Simulation summary

| Compound | Case | Theory | Remark | net Ru GPC at 100 °C [atoms/nm²] | net Ru GPC at 200 °C [atoms/nm²] | net Ru GPC at 300 °C [atoms/nm²] | net Ru GPC at 400 °C [atoms/nm²] |
|---|---|---|---|---|---|---|---|
| three-step thermal ALD of Ru on the Ru(0001) surface with sequential Ru(CO)5, O2 and CH3OH exposures | doses: 10 Pa for 2 s then 100 Pa for 10 s then 100 Pa for 10 s, with 5 s purges | a mean-field microkinetic model on rev-vdW-DF2 (worse than guessing on published processes) | this model missed its lab check; the model has no sink for the precursor's carbon, so any that stays limits growth; unlimited, CVD-like growth from an endless supply of gas, with solid C favoured | 3.0 | 2000 | 120000 | 130000 |